{"compound": "Sr2CaO3", "space_group": "P-3m1, trigonal", "system": "+2.4% biaxial strain in (0001), no Poisson relaxation", "method": "revPBE+D3", "energy difference ΔE with respect to the unstrained lattice [meV atom⁻¹]": 12.11, "half-trace of the in-plane stress tensor (compression negative) [GPa]": 4.726}
{"compound": "Si3As4", "space_group": "P31c, trigonal", "system": "-3.6% biaxial strain in (0001), no Poisson relaxation", "method": "PET-MAD-S 1.6+D3(BJ) (machine-learned potential)", "energy difference ΔE with respect to the unstrained lattice [meV atom⁻¹]": 24.97, "half-trace of the in-plane stress tensor (compression negative) [GPa]": -5.128}
{"compound": "In6P3As2Sb", "space_group": "P3m1, trigonal", "system": "-0.5% biaxial strain parallel to (0001)", "method": "GFN1-xTB (tight binding)", "energy difference ΔE with respect to the unstrained lattice [meV atom⁻¹]": 0.384, "half-trace of the in-plane stress tensor (compression negative) [GPa]": -0.471}
{"compound": "InAlSn2O6", "space_group": "R3", "system": "+1% biaxial strain in the (0001) plane, other dimensions held", "method": "PET-OMat-S+D3(BJ) (machine-learned potential)", "energy difference ΔE with respect to the unstrained lattice [meV atom⁻¹]": 2.839, "half-trace of the in-plane stress tensor (compression negative) [GPa]": 3.588}
{"compound": "Ta3S2", "space_group": "Aem2", "system": "+3% biaxial strain in the (100) plane", "method": "CHGNet 0.3.0 (machine-learned potential)", "energy difference ΔE with respect to the unstrained lattice [meV atom⁻¹]": 8.614, "half-trace of the in-plane stress tensor (compression negative) [GPa]": 2.818}
{"compound": "ordered Ge1.5Si1.5N4", "space_group": "Imm2, orthorhombic", "system": "+2% biaxial strain parallel to (001)", "method": "PET-OMat-S+D3(BJ) (machine-learned potential)", "energy difference ΔE with respect to the unstrained lattice [meV atom⁻¹]": 11.12, "half-trace of the in-plane stress tensor (compression negative) [GPa]": 9.313}
{"compound": "ordered Cd0.5Hg0.5S0.5Te0.5", "space_group": "P3m1, trigonal", "system": "+2.4% axial strain along [0001] at fixed cross-section", "method": "MACE-MPA-0 (machine-learned potential)", "energy difference ΔE with respect to the unstrained lattice [meV atom⁻¹]": 3.634, "axial stress under uniaxial loading (tensile positive) [GPa]": 1.504}
{"compound": "PbSi4CGe4", "space_group": "Imm2", "system": "+3% biaxial strain in the (001) plane, other dimensions held", "method": "PBE", "energy difference ΔE with respect to the unstrained lattice [meV atom⁻¹]": 18.68, "half-trace of the in-plane stress tensor (compression negative) [GPa]": 4.462}